Bi2InSe4Cl [R3m]; r²SCAN+rVV10; mean electron effective mass 0.26 electron masses